First-principles data

When a surface Ru atom (bonded to O and 9 Ru, and to N of the adsorbate; 1.0 Å below the adsorbate-free surface's top heavy atom) beside intact adsorbed SiH2(NEt2)2 on Ru(0001), with a quarter layer of O in hcp hollows (2×2) (coverage 0.57 per nm²) is calculated with r²SCAN on r²SCAN+rVV10 geometries (remark: partly dissociated, with a bond stretched by over 18%; at best metastable, as a reacted form is lower; a bond of the surface opens), the Bader charge of Ru (ground state) is 0.33 e and the Bader charge of Ru (with the core hole, counting its charge) is 0.02 e.